NSi2H6⁻ formation from ZrCl3(NSi2H6) by gas-phase DEA with loss of neutral ZrCl3 was studied in ωB97M-V//ωB97X-D3(BJ) (remark: not checked against measurements), where its reaction threshold energy from thermochemistry at 0 K equals 1.62 eV.
Within ωB97M-V//ωB97X-D3(BJ), the gas-phase dissociative electron attachment e⁻ + TaEtCl4 → TaEtCl3 + Cl⁻ (remark: not checked against measurements) is found to have a reaction threshold energy from thermochemistry at 0 K of 0.20 eV.
Within B2GP-PLYP-D3(BJ)//ωB97X-D3(BJ), dissociative electron attachment to gas-phase OsOF2 yielding OsF2⁻ + O (remark: not checked against measurements) is found to have a reaction threshold energy from thermochemistry at 0 K of 3.38 eV.
dissociative electron attachment to gas-phase Co(CO)3 producing Co(CO)2⁻ and CO was studied in CCSD(T)//ωB97X-D3(BJ) (remark: not checked against measurements; some of this molecule's thresholds have a large triples correction; spin-contaminated; a ground state's spin is unsure), where its reaction threshold energy from thermochemistry at 0 K equals 0.61 eV.
dissociative electron attachment to gas-phase WFCl4 yielding F⁻ and WCl4 was studied in B2GP-PLYP-D3(BJ)//ωB97X-D3(BJ) (remark: not checked against measurements), where its reaction threshold energy from thermochemistry at 0 K equals 0.99 eV.
Within ωB97M-V//ωB97X-D3(BJ), dissociative electron attachment to gas-phase NiOCl yielding O⁻ and NiCl (remark: not checked against measurements; unsure, as CCSD(T) disagrees; an electronic state is unsure) is found to have a reaction threshold energy from thermochemistry at 0 K of 1.76 eV.
the gas-phase dissociative ionization e⁻ + GeCl(OH)3 → Ge(OH)3⁺ + Cl + 2 e⁻ was studied in PBE0-D3(BJ)//ωB97X-D3(BJ) (remark: not checked against measurements), where its reaction threshold energy from thermochemistry at 0 K equals 11.77 eV.
the gas-phase dipolar dissociation e⁻ + RuF2(CO)2 → RuF2(CO)⁻ + CO⁺ + e⁻ was studied in B2GP-PLYP-D3(BJ)//ωB97X-D3(BJ) (remark: not checked against measurements; a ground state's spin is unsure), where its reaction threshold energy from thermochemistry at 0 K equals 12.50 eV.